## La2YNi3Sn3 in C2/m
DFT (r2SCAN) results
net moment: 0.00 μB per atom

## YSi3N5 in P21
DFT-PBE results
net moment: 0.00 μB per atom

## Mn3Ir4 in Immm
DFT (r2SCAN) results
net moment: 0.00 μB per atom

## Br2Cl2MgRb2 in I4/mmm
r²SCAN+rVV10 results
net moment: 0.00 μB per atom

## KNaPdF4 in Pmmm
r²SCAN+rVV10 results
net moment: 0.00 μB per atom

## B2Nb in I41/amd
DFT-PBE results
net moment: 0.00 μB per atom

## Co2Cs3Fe3O10 in I-42d
r²SCAN+U results
net moment: 0.00 μB per atom

## KNaO in P-43m
hybrid DFT (HSE06) results
net moment: 0.00 μB per atom

## Hf3Os3BeSi2 in P-62m
DFT (r2SCAN) results
net moment: 0.00 μB per atom

## Be2H6Mg in C2/c
DFT (r2SCAN) results
net moment: 0.00 μB per atom

## Al5Cr3Mn4O16 in P2
r²SCAN+U results
net moment: 0.04 μB per atom

## HoKO2 in R-3m
DFT (r2SCAN) results
remark: 4f moments left out
net moment: 0.00 μB per atom

## EuS4SnSr2 in Cmmm
DFT (r2SCAN) results
net moment: 0.88 μB per atom

## Br2Cl4CrMn2 in P21/c
r²SCAN+U+rVV10 results
net moment: 0.00 μB per atom

## As5CdCuSi3 in P1
DFT (r2SCAN) results
net moment: 0.00 μB per atom

## LuIr3B in Pm-3m
DFT (r2SCAN) results
net moment: 0.00 μB per atom

## BaLa2S4 in Pnma
hybrid DFT (HSE06) results
net moment: 0.00 μB per atom

## AuRhSb2Sc2 in I-42d
DFT-PBE results
net moment: 0.00 μB per atom

## CsCuH2 in C2/c
DFT (r2SCAN) results
net moment: 0.00 μB per atom

## AlLiO6Si2 in C222
r²SCAN+D4 results
net moment: 0.00 μB per atom

## ordered Zr0.5Ti0.5O2 in P6422
DFT-PBE results
net moment: 0.00 μB per atom

## DyRhBe in P63/mmc
DFT-PBE results
remark: 4f moments left out
net moment: 0.00 μB per atom

## BaP2Pb2 in P63/mmc
rev-vdW-DF2 results
net moment: 0.00 μB per atom

## BiCu2LaS4 in P21
DFT-PBE results
net moment: 0.00 μB per atom